orthorhombic Ta₄MnRu₃ (Pmmm) by r2SCAN => magnetization M 0.0 μB/atom